alpha-HgS, P_S, 1 of 12 replaced
functional: r2SCAN+D3(BJ)
total magnetic moment per cell: 0.999 Bohr magnetons
largest local spin magnetic moment μ_spin: 0.309 Bohr magnetons

BaFe₂Si₂(101) [I4/mmm], film thickness 11.4 Å
functional: r²SCAN
average nearest-neighbor distance: 2.449 Å
film thickness measured between the outermost atomic centers: 10.11 Å
minimum atomic pair distance r_min: 2.216 Å

Pt5ZnAs [P4/mmm], neutral Pt interstitial, 28-atom cell, from the pure elements
functional: r²SCAN
formation energy: 2.38 eV

Ga₄In₂Se₃Te₃ [Cm]
functional: MACE-MPA-0+D3(BJ) (machine-learned potential)
E_form: -0.40 eV/atom